Simulation summary

According to rev-vdW-DF2, the reaction Ru(CH2CHCHCH2)(PhEt)* → Ru(CH2CHCHCH2)* + PhEt* on Ru(0001) precovered with 10.1 H per nm² (1.59 nm² cell, PhEt: ethylbenzene) (remark: the search may have missed a lower arrangement of the layer) has a r(Ru···C) of the scissile bond in the transition structure of 2.94 Å, an imaginary frequency of the transition state (magnitude, rigid slab) of 64 1/cm and a net Bader charge of the adsorbate at the transition state of -0.22 e.